harmonic transition-state theory on RPBE//rev-vdW-DF2 gives Rh(CH2CHCH2)2(ads) → Rh(CH2CHCH2)(CH2CHCH)(ads) + H(ads) on the Rh(111) surface a log10(k_1/s⁻¹), forward step, T = 200 °C of 8.4, a log10(k_1/s⁻¹), forward step, T = 300 °C of 9.1, a log10(k_1/s⁻¹), forward step, T = 400 °C of 9.6 and a lg(k_rev/s⁻¹) at 300 °C, site-normalised, unit coverages of 5.7.
harmonic transition-state theory on r2SCAN+rVV10//rev-vdW-DF2 predicts that the splitting of Si3H8* into SiH3SiH2* and SiH3* on the TaSi2(10-12) surface with silicon as the outermost layer (remark: the same calculation in rev-vdW-DF2 missed its lab check on barriers; the barrier may be too low, as DFT didn't follow the whole path; it probably has a faster way to split; an earlier saddle may be higher) has a log10(k_1/s⁻¹), forward step, T = 200 °C of 13.0, a log10(k_1/s⁻¹), forward step, T = 300 °C of 13.1, a log10(k_1/s⁻¹), forward step, T = 400 °C of 13.1, a lg(k_rev/s⁻¹) at 300 °C, site-normalised, unit coverages of 0.8 and a log10 of the reaction probability per gas-surface collision at 300 °C of 0.0.
harmonic transition-state theory on RPBE//rev-vdW-DF2 predicts that CNH2* dissociation to CNH* + H* over ε-TaN(10-11) with N termination has a log10(k_1/s⁻¹), forward step, T = 200 °C of 1.6, a log10(k_1/s⁻¹), forward step, T = 300 °C of 3.5, a log10(k_1/s⁻¹), forward step, T = 400 °C of 4.9 and a lg(k_rev/s⁻¹) at 300 °C, site-normalised, unit coverages of -1.9.
harmonic transition-state theory on RPBE//rev-vdW-DF2 predicts that NHNH* → 2 NH* on N/Ti-terminated TiN(100) has a log10(k_1/s⁻¹), forward step, T = 200 °C of -0.8, a log10(k_1/s⁻¹), forward step, T = 300 °C of 1.9, a log10(k_1/s⁻¹), forward step, T = 400 °C of 3.7, a lg(k_rev/s⁻¹) at 300 °C, site-normalised, unit coverages of -3.3 and a log10 of the reaction probability per gas-surface collision at 300 °C of -4.2.
harmonic transition-state theory on r2SCAN+rVV10//rev-vdW-DF2 gives Cu(C2H5)(ads) → Cu(C2H4)(ads) + H(ads) on the Cu(111) surface (remark: the same calculation in rev-vdW-DF2 missed its lab check on barriers; the barrier may be too low, as DFT didn't follow the whole path) a log10(k_1/s⁻¹), forward step, T = 200 °C of 5.8, a log10(k_1/s⁻¹), forward step, T = 300 °C of 7.0, a log10(k_1/s⁻¹), forward step, T = 400 °C of 7.9 and a lg(k_rev/s⁻¹) at 300 °C, site-normalised, unit coverages of 3.6.
harmonic transition-state theory on rev-vdW-DF2 predicts that IrH(CO)3(ads) → Ir(CO)3(ads) + H(ads) on the Ir(111) surface (remark: this method missed its lab check on barriers) has a log10(k_1/s⁻¹), forward step, T = 200 °C of 12.3, a log10(k_1/s⁻¹), forward step, T = 300 °C of 12.5, a log10(k_1/s⁻¹), forward step, T = 400 °C of 12.7 and a lg(k_rev/s⁻¹) at 300 °C, site-normalised, unit coverages of 10.8.
harmonic transition-state theory on rev-vdW-DF2 predicts that decomposition of adsorbed SiH2OH to adsorbed SiH2 and adsorbed OH on the Ru(10-15) surface (remark: this method missed its lab check on barriers; a bond is so stretched that an adsorbate may be little more than its pieces; the barrier may be far too high, as the path may not begin at the reactant's lowest pose) has a log10(k_1/s⁻¹), forward step, T = 200 °C of 1.7, a log10(k_1/s⁻¹), forward step, T = 300 °C of 3.6 and a log10(k_1/s⁻¹), forward step, T = 400 °C of 4.9.
harmonic transition-state theory on RPBE//rev-vdW-DF2 predicts that Cl loss from SiCl3OCH(CH2N(CH3)2)(CH3)* to give SiCl2OCH(CH2N(CH3)2)(CH3)* + Cl* on the Ni/Si-terminated (111) facet of NiSi (remark: it probably has a faster way to split; the reactant is unbound in this method, so this means little) has a log10(k_1/s⁻¹), forward step, T = 200 °C of -0.4, a log10(k_1/s⁻¹), forward step, T = 300 °C of 1.9 and a log10(k_1/s⁻¹), forward step, T = 400 °C of 3.5.
harmonic transition-state theory on r2SCAN+rVV10//rev-vdW-DF2 gives the reaction Mo(EtCp)* → Mo(cyclo[C(CHCH3)CHCHCHCH])* + H* on Mo(110) (remark: the same calculation in rev-vdW-DF2 missed its lab check on barriers) a log10(k_1/s⁻¹), forward step, T = 200 °C of 10.9, a log10(k_1/s⁻¹), forward step, T = 300 °C of 11.2, a log10(k_1/s⁻¹), forward step, T = 400 °C of 11.5 and a lg(k_rev/s⁻¹) at 300 °C, site-normalised, unit coverages of 4.0.
harmonic transition-state theory on optB88-vdW//rev-vdW-DF2 predicts that the elementary step HCHO* + * → CH2* + O* on NiSi2(111) with Si termination (remark: the same calculation in rev-vdW-DF2 missed its lab check on barriers) has a log10(k_1/s⁻¹), forward step, T = 200 °C of 3.6, a log10(k_1/s⁻¹), forward step, T = 300 °C of 5.3, a log10(k_1/s⁻¹), forward step, T = 400 °C of 6.6, a lg(k_rev/s⁻¹) at 300 °C, site-normalised, unit coverages of 5.0 and a log10 of the reaction probability per gas-surface collision at 300 °C of -0.1.
harmonic transition-state theory on RPBE//rev-vdW-DF2 predicts that the reaction TiF* + H* → Ti* + HF* on Si-terminated C49-TiSi2(021) (axes a < c < b) (remark: only an estimate, as no saddle converged) has a lg(k_f/s⁻¹) at 200 °C, site-normalised, unit coverages of -17.6, a lg(k_f/s⁻¹) at 300 °C, site-normalised, unit coverages of -12.3, a lg(k_f/s⁻¹) at 400 °C, site-normalised, unit coverages of -8.6 and a lg(k_rev/s⁻¹) at 300 °C, site-normalised, unit coverages of 7.1.
harmonic transition-state theory on optB88-vdW//rev-vdW-DF2 predicts that the Al(CH3)3I* → Al(CH3)2I* + CH3* reaction on aluminum-terminated γ-TiAl(110) (remark: the same calculation in rev-vdW-DF2 missed its lab check on barriers; only an estimate, as no saddle converged; a reactant or product has no intact minimum; further bonds break past the saddle) has a log10(k_1/s⁻¹), forward step, T = 200 °C of 8.8, a log10(k_1/s⁻¹), forward step, T = 300 °C of 9.6 and a log10(k_1/s⁻¹), forward step, T = 400 °C of 10.1.
harmonic transition-state theory on RPBE//rev-vdW-DF2 predicts that NiCl2* + H* -> NiCl* + HCl* on Al/Ni-terminated NiAl (110) has a lg(k_f/s⁻¹) at 200 °C, site-normalised, unit coverages of 1.2, a lg(k_f/s⁻¹) at 300 °C, site-normalised, unit coverages of 3.5, a lg(k_f/s⁻¹) at 400 °C, site-normalised, unit coverages of 5.1 and a lg(k_rev/s⁻¹) at 300 °C, site-normalised, unit coverages of 11.0.
harmonic transition-state theory on r2SCAN+rVV10//rev-vdW-DF2 predicts that the reaction C6H6* → cyclo[CCHCHCHCHCH]* + H* on Si-terminated tetragonal MoSi2(112) precovered with 16.9 Si per nm² (1.24 nm² cell) (remark: the same calculation in rev-vdW-DF2 missed its lab check on clean surfaces' barriers; the surface itself rearranges; the layer rearranges into a lower form than its reference; the layer has a lower arrangement that the search missed; counts from the reactant's rearranged layer; the top may be too high, as its layer is in a higher form than the reactant's) has a log10(k_1/s⁻¹), forward step, T = 200 °C of -1.7, a log10(k_1/s⁻¹), forward step, T = 300 °C of 0.7, a log10(k_1/s⁻¹), forward step, T = 400 °C of 2.4 and a lg(k_rev/s⁻¹) at 300 °C, site-normalised, unit coverages of -7.6.
harmonic transition-state theory on rev-vdW-DF2 predicts that the reaction ScCl3* + H* → ScCl2* + HCl* on Al/Sc-terminated Al3Sc(111) precovered with 10.3 H per nm² (1.16 nm² cell) (remark: this method missed its lab check on clean surfaces' barriers; the barrier may be far too high, as the path may not begin at the reactant's lowest pose; the layer rearranges into a higher form than its reference, and a lower one may exist; the saddle is mainly another motion than the bond's breaking; may be too fast, as any rise to the separated fragments isn't counted) has a lg(k_f/s⁻¹) at 200 °C, site-normalised, unit coverages of -12.3, a lg(k_f/s⁻¹) at 300 °C, site-normalised, unit coverages of -7.5 and a lg(k_f/s⁻¹) at 400 °C, site-normalised, unit coverages of -4.1.
harmonic transition-state theory on r2SCAN+rVV10//rev-vdW-DF2 predicts that the reaction Ni(tmeda)* → Ni* + tmeda* on Ni-terminated δ-Ni2Si(100) (axes b < a < c) (tmeda: tetramethylethylenediamine) (remark: the same calculation in rev-vdW-DF2 missed its lab check on barriers) has a log10(k_1/s⁻¹), forward step, T = 200 °C of 3.2, a log10(k_1/s⁻¹), forward step, T = 300 °C of 5.1, a log10(k_1/s⁻¹), forward step, T = 400 °C of 6.3 and a lg(k_rev/s⁻¹) at 300 °C, site-normalised, unit coverages of 6.2.